Computed values

Formula  Symmetry  Method  Remark  Result
Si3Ti5  #193  PBEsol + defect scattering theory  not checked against measurements; only the initial slope, as a whole at.% may add far less  residual resistivity per at.% excess Ti in the dilute limit, with Ti_Si antisite defects 86.5 micro-ohm cm; dilute-limit defect resistivity per 1 at.% Si excess, compensated by interstitial Si (Si_i) 72.0 micro-ohm cm
TiSi  Pnma  r²SCAN + defect scattering theory  not checked against measurements; this defect holds the excess only below a site fraction of about 2e-10 at 400 °C; only the initial slope, as a whole at.% may add far less  off-stoichiometry residual resistivity coefficient per at.% Ti excess, for Ti-rich material with V_Si vacancies at low defect concentration 276 micro-ohm cm